DFT results

At the DFT-r2SCAN level, TiNbC in P3m1 (-0.5% biaxial strain parallel to (0001)) shows an electronic density of states near the Fermi level (within about 0.2 eV) of 0.943 states/eV per atom and an average Fermi velocity of 2.684 10⁵ m/s.
According to DFT-r2SCAN, Hf2WSiC4 in P3m1 (at p = 2 GPa) has an electronic density of states near the Fermi level (within about 0.2 eV) of 0.360 states/eV per atom.
According to DFT-PBEsol, AgNiPBr in R3m has an electronic density of states near the Fermi level (within about 0.2 eV) of 0.625 states/eV per atom and an average Fermi velocity of 2.756 10⁵ m/s.
At the DFT-PBEsol level, LaNiLi in P-62m (-1.2% uniaxial strain along [0001]) shows an electronic density of states near the Fermi level (within about 0.2 eV) of 0.627 states/eV per atom.
Experimentally, Fe3Si (D03, Fm-3m) has an ordered moment of 2.3 μB (for Fe, B site, approximate, neutron diffraction). At the PW91 level, Fe3Si in Pm-3n shows an electronic density of states near the Fermi level (within about 0.2 eV) of 0.816 states/eV per atom, a near-EF spin polarization of 0.70 % and a maximum local spin moment of 2.042 μB.
According to DFT-r2SCAN, MnP-type PdSi has an electronic density of states near the Fermi level (within about 0.2 eV) of 0.224 states/eV per atom.
According to DFT-PBEsol, TaMoCo3Ni3 in Pm ((001)-plane biaxial strain: -2.25%, cell clamped out of plane) has an electronic density of states near the Fermi level (within about 0.2 eV) of 0.595 states/eV per atom, an E(ε) − E(0) of 25.94 meV atom⁻¹ and a ⟨σ∥⟩ (tension positive) of -16.93 GPa.
According to DFT-PBE, Hf3Zr2Si4N in R3m has an electronic density of states near the Fermi level (within about 0.2 eV) of 0.440 states/eV per atom.
According to DFT-PBEsol, AgZn in P4/mmm (initial symmetry P4/mmm) has an electronic density of states near the Fermi level (within about 0.2 eV) of 0.243 states/eV per atom, an average Fermi velocity of 14.35 10⁵ m/s, an arithmetic mean of the Voigt and Reuss shear moduli of 23.76 GPa, a Young's modulus (Voigt–Reuss–Hill average) of 66.66 GPa, an elastic stiffness constant C11 of 126.1 GPa and an elastic stiffness constant C12 of 106.0 GPa.
At the DFT-PBE level, HfCd in P4/nmm shows an electronic density of states near the Fermi level (within about 0.2 eV) of 0.565 states/eV per atom, an average Fermi velocity of 4.521 10⁵ m/s, a Drude plasma energy ħω_p averaged over directions of 4.535 eV, an ωp (basal plane) of 4.768 eV, a Drude plasma energy ħω_p along the c axis of 4.032 eV and a directionally averaged resistivity–mean free path product of 15.52 10⁻¹⁶ Ω m².
According to DFT-PBE, hexagonal close-packed Ru has an electronic density of states near the Fermi level (within about 0.2 eV) of 0.811 states/eV per atom and an average Fermi velocity of 6.692 10⁵ m/s.
At the LDA (VWN) level, Ru6AgNi in P-6m2 shows an electronic density of states near the Fermi level (within about 0.2 eV) of 1.517 states/eV per atom.
At the DFT-PBE level, Hf3VCN3 in Amm2 (+3% shear strain between [010] and [001]) shows an electronic density of states near the Fermi level (within about 0.2 eV) of 0.363 states/eV per atom, a near-EF spin polarization of 12.74 %, a maximum local spin moment of 0.941 μB, an E(ε) − E(0) of 4.808 meV atom⁻¹ and a tangential stress of 4.492 GPa.
According to DFT (LDA), HfVO4 in I-4m2 has an electronic density of states near the Fermi level (within about 0.2 eV) of 0.553 states/eV per atom, a near-EF spin polarization of 86.57 % and a maximum local spin moment of 0.843 μB.
According to DFT-PBE, TaNbCN in P3m1 (+1% biaxial strain parallel to (0001)) has an electronic density of states near the Fermi level (within about 0.2 eV) of 0.432 states/eV per atom, an average Fermi velocity of 4.510 10⁵ m/s, an E(ε) − E(0) of 4.386 meV atom⁻¹ and a ⟨σ∥⟩ (tension positive) of 6.480 GPa.
According to revPBE, B2 MgAu has an electronic density of states near the Fermi level (within about 0.2 eV) of 0.293 states/eV per atom and an average Fermi velocity of 13.28 10⁵ m/s.